Computed values

Ir2ZnAl (space group P4/mmm)
functional: DFT (r2SCAN)
density ρ: 14.73 g/cm^3
formation energy with respect to competing phases: -4 meV per atom
cohesive energy: 5.51 eV per atom
D(E_F): 0.21 per eV per atom

ScAg3Zn8 (space group P3m1)
functional: DFT (r2SCAN)
volume per atom: 15.4 Å³ per atom

(101)-oriented V5Ge3 surface (space group I4/mcm)
functional: DFT (r2SCAN)
work function: 4.25 eV

NiBe3 (space group I4/mmm)
functional: DFT (r2SCAN)
density ρ: 4.26 g/cm^3
formation energy with respect to competing phases: 12 meV per atom
cohesive energy: 4.30 eV per atom
D(E_F): 0.23 per eV per atom

LaTaON2 (space group P1)
functional: DFT (r2SCAN)
shear modulus G: 107 GPa
elastic modulus (E): 273 GPa

orthorhombic Bi2SiO5 (space group Cmc21)
functional: hybrid DFT (HSE06)
net spin moment: 0.00 Bohr magnetons per atom

(210)-oriented FeB-type ZrGe surface
functional: DFT (r2SCAN)
remark: on (210), next to Zr
E_a(H2* dissociation, r2SCAN): 0.67 eV
dissociative adsorption barrier of gas-phase H2 (r2SCAN): 0.33 eV
r2SCAN dissociative adsorption energy of H2 (adjacent fragments): 0.20 eV
DFT-r2SCAN transition-state energy for bond cleavage in H2: 0.33 eV

(0001)-oriented Bi2GeS4 surface (space group R-3m)
functional: r²SCAN+rVV10
VBM depth below vacuum: 6.25 eV

Ti3GeN (space group Cmcm)
functional: r²SCAN+rVV10
density ρ: 5.76 g/cm^3
formation energy with respect to competing phases: -37 meV per atom
cohesive energy: 6.03 eV per atom
D(E_F): 0.47 per eV per atom

(021)-oriented Y3InS6 surface (space group Cmc21)
functional: r²SCAN+rVV10
E_surf: 0.80 J m-2

Mg2RhIn5 (space group P4/mmm)
functional: DFT (r2SCAN)
density ρ: 6.71 g/cm^3
formation energy with respect to competing phases: 96 meV per atom
cohesive energy: 2.78 eV per atom
D(E_F): 0.37 per eV per atom

NiSi3P4 (space group I-42m)
functional: r²SCAN+rVV10
ΔE_f: -0.30 eV per atom